First-principles data

Task: estimate the DFT (r2SCAN) result for F_i–H_i in bixbyite In2O3 [Ia-3, no. 206] (global-minimum configuration found for each charge state) (remark: not checked against measurements).
Answer: lowest principal value of the force dipole tensor at defect charge q = 0 (positive when it dilates the crystal) 5.8 eV, second-largest principal component of the elastic dipole tensor for charge state 0 (positive if the defect expands the lattice) 11.1 eV and maximum eigenvalue of the elastic dipole tensor Pij for q = 0 (positive = expansive) 14.0 eV

Task: estimate the PW6B95-D3(BJ)//ωB97X-D3(BJ) result for the reactant complex of the gas-phase reaction Al(CH3CH(CH3)O)(CH3)2 + Si(OH)3(Si(OH)3) → Al(Si(OH)3)(CH3)2 + Si(OH)3(OCH(CH3)2) (singlet; second reactant: a molecular model of an oxygen vacancy, which is an Si-Si bond; surface modeled: silica) (remark: not checked against measurements).
Answer: enthalpy at 298 K with respect to the infinitely separated reactants -117.1 kJ/mol

Task: estimate the PBE0-D3(BJ)//ωB97X-D3(BJ) result for gaseous SOCl (name: chlorooxosulfur) (remark: not checked against measurements; a ground state's spin is unsure).
Answer: vertical electron detachment energy of the anion 4.02 eV

Q: What does r2SCAN-D4/SMD//B3LYP-D4 give for aqueous Ge-O scission with H3PO4 as the etching species (Ge(OH)2F-OGe(OH)3 cluster for GeO2) (associative attack at 1 molar etchant, with 3 more water molecules included explicitly) (remark: this method missed its lab check)?
A: The Gibbs free energy barrier at 25 °C (largest rise from the reactants or any preceding minimum) is 45.0 kJ/mol and the log10 of the pseudo-first-order Eyring rate constant per bond in s⁻¹ at 25 °C and 1 mol/L etchant is 4.9.

Q: What does hybrid DFT (HSE06) give for regular Hf-O bond near the a-HfO2/a-InGaZnO4 interface (2.3 Å into the amorphous HfO2 from interface 1, total charge 0, reaction: Hf-O + H2 → Hf-H + H-O) (remark: one path at one site in one model; not checked against measurements)?
A: The activation barrier in the forward direction is 0.37 eV, the reverse barrier is 0.45 eV and the energy difference between final and initial states, E_f − Ei is -0.08 eV.

Q: What does optB88-vdW on rev-vdW-DF2 geometries give for an ordered monolayer of the carboxylic acid C13H26O2 (R-COOH → RCOO* + ½ H2, R = dodecyl) on bare Mo(110) substrate (4.77 molecules/nm², 1 per cell) (remark: this kind of calculation missed its lab check; such changes were mostly too negative; noisy by about 0.05 eV; a carboxylate has bent over, and binds through its carbon too)?
A: The work function change upon coating is -0.83 eV.

Task: estimate the DFT (PBEsol) result for the step along [010] on the (100) surface of TiN [Fm-3m] (unreconstructed, one layer high, from the vicinal (601) surface with terraces 12.6 Å wide, for the Ti atom with 4 neighbours within 2.53 Å).
Answer: displacement Δz from the ideal bulk site along the outward normal of the vicinal surface -0.10 Å, average relative bond-length change Δd/d_bulk -3.6 % and occupied d-band center relative to the Fermi level -3.26 eV

Task: estimate the r2SCAN with semicore states result for an O atom (bonded to 2 In and 1 Ga at 1.81 to 2.18 Å) in a-In-Ga-O (cation ratio In:Ga = 1:2) (quenched, defect-free, sample ID 2) (remark: such values missed their lab check; a learned potential made the glass).
Answer: ¹⁷O C_Q 5.09 MHz

Task: estimate the LAK + Boltzmann transport with a constant mean free path result for HfRe2 [P63/mmc, no. 194] (r2SCAN lattice parameters and atomic positions) (remark: the same calculation in r2SCAN missed its lab check).
Answer: apparent charge-carrier density from the modulus of the mean Hall constant at 295 K 10.5 ×10²² cm⁻³ and 295 K Hall mobility per nm of MFP 0.488 cm2/V·s

Q: What does DFT (r2SCAN) give for C_Si–Mg_Si in β-Si3N4 [P63/m, no. 176] (charge 0, C1 symmetry, local vibrational mode: the 3rd highest of 4 found about its light atoms, mostly of atoms other than the defect's C, in a phonon gap) (remark: further local modes may be missing)?
A: The fraction of the mode's kinetic energy on a nearby N atom (larger contribution of 2 such atoms) is 0.21, the modal KE fraction (N neighbour, 1.32 Å from defect C) is 0.15, the squared amplitude of the normalized mass-weighted eigenvector on a nearby N atom (smaller value of 2 such atoms) is 0.12, the modal KE fraction (N neighbour, 1.40 Å from defect C) is 0.11, the fraction of the mode's kinetic energy localized on the defect's C atom is 0.09 and the kinetic energy distribution (KED) fraction for one silicon atom in the vicinity of the defect is 0.05.

Q: What does HSE06 ΔSCF on r2SCAN+rVV10 geometries give for an N atom (bonded to N and 2 C) of gaseous 1,1-dimethylhydrazine (Me2NNH2) (isolated molecular species)?
A: The N 1s core-electron binding energy (CEBE) relative to vacuum after calibration to a single measured line is 405.63 eV and the EB(N 1s) − EB(N 1s of N bonded to 3 H in gas-phase NH3) is 0.11 eV.

Task: estimate the r2SCAN+rVV10 result for wurtzite Al0.75Sc0.25N co-doped with Zn (8.33% of cation sites) and Hf (8.33% of cation sites) (zero pressure, one Al28Sc12Hf4Zn4N48 SQS).
Answer: average Born dynamical charge of Al transverse to the c axis 2.65 e, mean Z*33 of Al (3 ∥ c) 2.77 e, average Born dynamical charge of Hf transverse to the c axis 3.56 e, mean Z*33 of Hf (3 ∥ c) 4.16 e, average Born dynamical charge of Sc transverse to the c axis 3.04 e and mean Z*33 of Sc (3 ∥ c) 3.33 e

Task: estimate the r2SCAN-D4//ωB97X-D3(BJ) result for the gas-phase dissociative ionization e⁻ + Si(OtBu)3 → Si(OtBu)2⁺ + OtBu + 2 e⁻ (remark: not checked against measurements).
Answer: thermochemical reaction threshold ΔE(0 K) 10.63 eV

Q: What does RPBE//r2SCAN+rVV10 give for the etch step (*O)3Hf(OH) + HF(g) → (*O)3HfF + H2O(g) (HF replacing OH; Hf in place of the reacting Si atom) on α-cristobalite SiO2(101) slab terminated by 4.9 single Si–OH groups per nm² of surface (cell area 1.63 nm²) (remark: not checked against measurements)?
A: The net energy change from isolated reactants to isolated products is -0.66 eV, the reaction energy before product desorption (relative to isolated reactants) is -1.01 eV and the energy required to desorb the volatile reaction product is 0.36 eV.

Q: What does scalar-relativistic PBE0 give for the isolated neutral Nb–Au diatomic system (state: lowest found, energy reference: free atoms) (remark: not checked against measurements)?
A: The interaction energy at a separation of 0.35 Å is 10837.5 eV, the interaction energy at a separation of 0.4 Å is 7451.8 eV, the interaction energy at a separation of 0.45 Å is 5201.6 eV, the interaction energy at a separation of 0.5 Å is 3693.8 eV, the interaction energy at a separation of 0.6 Å is 2008.0 eV and the interaction energy at a separation of 0.7 Å is 1167.3 eV.

Task: estimate the vdW-DF2 result for HexSH adsorbed on bare β-Mo2N(001) (molecular adsorption, coverage 0.69 nm⁻²) (remark: the same calculation in r2SCAN+rVV10 missed its lab check; the surface is metastable, as it has a lower form; at best metastable, as a reacted form is lower in r2SCAN+rVV10).
Answer: electronic adsorption energy ΔE_ads, exothermic negative -1.18 eV

Q: What does DFT-LDA give for Y/Nb co-substituted Pca2₁ HfO2 (Y on 6.25% of cation sites, Nb on 6.25% of cation sites) ((001) thin film under -2% biaxial strain, one quasirandom Hf28Y2Nb2O64 supercell) (remark: not checked against measurements)?
A: The calculated energy gap (counting any defect levels) is 3.16 eV.

Q: What does RPBE give for C interstitial at the asymmetric 64° (8 -9 1 12)/(3 2 -5 -18) grain boundary in hcp Ru (site ranked 1 of 106 by stability with a machine-learned interatomic potential (1 = most stable), 0.8 solute atoms/nm²) (remark: not checked against measurements)?
A: The segregation energy relative to the most stable bulk Ru site (negative = bound) is -1.41 eV.

Q: What does DFT (r2SCAN) give for Cu migration by the interstitial mechanism in rutile GeO2 [P42/mnm] (path: the lowest for long-range travel along one line, charge +2) (remark: the supercell may bias an open shell's anisotropy; not checked against measurements)?
A: The strain derivative of the migration barrier for biaxial strain in the (001) plane (tensile positive) is -26 meV/% and the change in migration barrier per unit tensile strain, uniaxial stress along [100] is -7 meV/%.

Task: estimate the RPBE//rev-vdW-DF2 result for the reaction MoCl5* + Si* → MoCl4* + SiCl* on Si-terminated tetragonal MoSi2(112) precovered with 16.9 Si per nm² (supercell area of 1.24 nm²) (remark: the surface itself rearranges; the layer rearranges into a lower form than its reference; the layer has a lower arrangement that the search missed).
Answer: activation energy Ea (reference: reactants adsorbed separately) 1.12 eV

Q: What does ωB97M-V without VV10//ωB97X-D3(BJ) give for gaseous NHF (name: fluorohydridonitrogen)?
A: The permanent electric dipole moment is 1.67 D.

Task: estimate the scalar-relativistic PBE0 result for the isolated neutral Ga–Sr diatomic system (state: lowest found, energy reference: free atoms) (remark: not checked against measurements).
Answer: interaction energy at a separation of 0.6 Å 1058.2 eV, interaction energy at a separation of 0.7 Å 584.2 eV, interaction energy at a separation of 0.8 Å 342.9 eV, interaction energy at a separation of 0.9 Å 213.6 eV, interaction energy at a separation of 1 Å 139.0 eV and interaction energy at a separation of 1.1 Å 92.72 eV

Task: estimate the optB88-vdW//rev-vdW-DF2 result for Al(N(CH3)2)(CH3O) adsorbed on Al-terminated Al3Ta(110) (remark: the same calculation in rev-vdW-DF2 missed its lab check).
Answer: energy of formation from Al(s), CH4(g), NH3(g), H2O(g) and H2(g) 0.01 eV

Q: What does rev-vdW-DF2 give for CH3C(CH3)(O)N* → CH3C(CH3)O* + N* on Cu(111) (remark: this method missed its lab check; the top lies below the separated reactants or products)?
A: The forward activation barrier from the adsorbed reactant is 0.73 eV.